Calculated properties

## reaction RuO(tmm)* → Ru(tmm)* + O* on Ru(10-11), tmm: trimethylenemethane
RPBE//rev-vdW-DF2 results
remark: this method puts whole depositions too far uphill
ΔEr (each adsorbed species calculated separately): -0.19 eV